Calculated properties

Within r2SCAN, Sc2Zr3C4 in C2/m is found to have a stiffness matrix element C11 of 319 GPa, a stiffness matrix element C12 of 85.6 GPa, a stiffness matrix element C13 of 72.6 GPa, a stiffness matrix element C22 of 339 GPa, a stiffness matrix element C23 of 65.3 GPa and a stiffness matrix element C33 of 310 GPa.
Ag5SbO5 in C2/m was studied in r2SCAN, where its Sb–O nearest-neighbor distance equals 1.99 Å and its Ag–O nearest-neighbor distance equals 2.11 Å.
In2 S6 Ti1 Zr2 in C2/m was studied in r2SCAN, where its Ti–S nearest-neighbor distance equals 2.50 Å, its Zr–S nearest-neighbor distance equals 2.56 Å and its In–S nearest-neighbor distance equals 3.09 Å.
Ag2Ga10Sn in Fmmm was studied in r2SCAN, where its spectral reflectance R(λ) at 450 nm equals 86 %, its spectral reflectance R(λ) at 550 nm equals 87 %, its spectral reflectance R(λ) at 633 nm equals 86 % and its spectral reflectance R(λ) at 650 nm equals 86 %.
Within r²SCAN+rVV10, K1 Pd2 Sb2 in C2/m is found to have a real dielectric function ε_1(633 nm) of -1.5 and an absorptive part ε_2 of the complex permittivity for 633 nm light of 15.
Cs2EuH4 in I4/mmm was studied in r²SCAN+rVV10 shifted to the HSE06 gap, where its refractive index for 589 nm light polarised normal to the c axis equals 2.29 and its RI at 589 nm (along c) equals 2.05.
ordered SnSb0.5As0.5 in R3m was studied in r²SCAN+rVV10, where its unscreened free-carrier plasma energy ħω_p equals 6.05 eV, its lowest of the three principal unscreened plasma energies equals 5.45 eV, its lowest plasmon energy equals 15.19 eV, its negative of the ratio of the real to the imaginary part of the permittivity at 633 nm equals 0.55, its total solar absorptance of an opaque surface equals 27 % and its daylight transmittance of a 10 nm film equals 12 %.
Co1 F6 Fr2 Rb1 in Immm was studied in r²SCAN+U, where its mean Fr Bader volume equals 38.2 Å³, its mean Rb Bader volume equals 23.5 Å³, its mean Co Bader volume equals 7.2 Å³ and its mean F Bader volume equals 15.3 Å³.
La6Ni2Cu in Immm was studied in r2SCAN, where its plasma frequency equals 1.96 eV, its rms band velocity at the Fermi level equals 2.07 ×10⁵ m/s, its resistivity–mean free path product (ρλ) equals 29.5 ×10⁻¹⁶ Ω m², its minimum plasma energy ħω_p equals 1.85 eV, its highest plasma frequency ω_p in any direction equals 2.15 eV and its electrical resistivity times electron mean free path (ρ·λ) for transport along the best axis equals 24.7 ×10⁻¹⁶ Ω m².
Co2 La2 Sn1 in Cmmm was studied in r2SCAN, where its avg. Bader charge (La) equals 1.33 e, its avg. Bader charge (Co) equals -0.76 e and its avg. Bader charge (Sn) equals -1.14 e.
Nd1 O1 Sb1 Zn1 in P4/nmm was studied in r2SCAN, where its effective mass of electrons in the (001) plane equals 0.13 m_e and its m_e* along c equals 2.1 m_e.
Within r2SCAN, Nb1 Sn1 Ta14 in Cmmm is found to have a Ta 5d PDOS at E_F (states/eV/Ta atom) of 1.00, a Nb 4d PDOS at E_F (states/eV/Nb atom) of 0.85, a Sn 5s PDOS at E_F (states/eV/Sn atom) of 0.046 and a Sn 5p PDOS at E_F (states/eV/Sn atom) of 0.24.
Within r2SCAN, NbCo4Cu in F-43m is found to have a closest Co–Co contact distance of 2.34 Å, a Co–Cu nearest-neighbor distance of 2.75 Å and a Nb–Co nearest-neighbor distance of 2.75 Å.
C1 Ge3 Tb5 in P63/mcm was studied in r2SCAN, where its plasma frequency equals 1.85 eV, its rms band velocity at the Fermi level equals 1.98 ×10⁵ m/s, its resistivity–mean free path product (ρλ) equals 32.3 ×10⁻¹⁶ Ω m², its minimum plasma energy ħω_p equals 1.06 eV, its highest plasma frequency ω_p in any direction equals 2.84 eV and its electrical resistivity times electron mean free path (ρ·λ) for transport along the best axis equals 15.2 ×10⁻¹⁶ Ω m².
Within r2SCAN, Au4 Ca5 In1 in P4/mmm is found to have a modulus of rigidity of 23.1 GPa, a Young's modulus E of 60.2 GPa, a Poisson's ratio σ of 0.30, a theoretical density of 7.50 g/cm^3, a bulk modulus (K) of 51.3 GPa and a universal elastic anisotropy (A_U) of 0.27.
Ca3 Cl12 Cs4 In1 in Im-3m was studied in r²SCAN+rVV10, where its calculated energy gap equals 0.48 eV.